When the lithium–titanium neutral-atom pair in isolation (lowest state found, referenced to the free atoms) is calculated with scalar-relativistic CCSD(T) (remark: not checked against measurements), the pair interaction energy at an interatomic distance of 1.3 Å is 5.808 eV, the pair interaction energy at an interatomic distance of 1.4 Å is 4.216 eV, the pair interaction energy at an interatomic distance of 1.5 Å is 3.106 eV, the pair interaction energy at an interatomic distance of 1.6 Å is 2.312 eV, the pair interaction energy at an interatomic distance of 1.8 Å is 1.204 eV and the pair interaction energy at an interatomic distance of 2 Å is 0.474 eV.
We ran PBEsol ΔSCF on r2SCAN+rVV10 geometries on a Br atom (in Br3Ti; bonded to Ti, and to Ru of the surface; one of 3 alike) of reacted TiBr4 (split into Br3Ti (on Al and Ru) and Br (on Ru)) on clean RuAl(110) (coverage 1.00 × 10¹⁴ cm⁻²) (remark: not checked against measurements; other products may be lower) and found that its Br 3d5/2 CLS vs. Ti-bonded Br in gas-phase TiBr4 (WF of the adsorbate-free surface added) is -2.06 eV.
When brookite TiO2(001) (Pbca, free-standing slab, 6 cation layers) (top and bottom surfaces each with 1 NH3 added per 50 Å², Miller indices of the 9.2 × 5.4 × 5.1 Å cell) is calculated with r2SCAN+rVV10 (remark: not checked against measurements; sensitive to the arrangement of H; the k-mesh can miss a band edge), the average bulk-based EA of the two surfaces is 3.67 eV.
When aqueous Si-O scission with F⁻ as the etching species (Si(OH)F2-OSiH3 cluster for SiO2) (no further explicit waters, etchant at 1 mol/L, associative path) is calculated with ωB97M-V/C-PCM//B3LYP-D4 (remark: this method missed its lab check; with so few waters the separated reactants lie too high, so the etchant seems too reactive), the Gibbs free energy barrier at 25 °C (largest rise from the reactants or any preceding minimum) is 94.7 kJ/mol and the log10(k_Eyring/s⁻¹) per bond at 25 °C with 1 mol/L etchant is -3.8.